Simulation summary

Crystal, Case, Method, Bond length between adsorbate O and surface Cu [Å], Height relative to the topmost heavy atom of the surface before adsorption [Å]
clean Cu(111), "O atom (bonded to 3 Cu of the surface) of adsorbed atomic O, coverage 1.14 per nm²", r2SCAN+rVV10, 1.87, 1.2